Simulation summary

Crystal; Symmetry; Theory; Surface formation energy [J m⁻²]
monoclinic VInO4 (110); C2/m, #12; r²SCAN; 0.46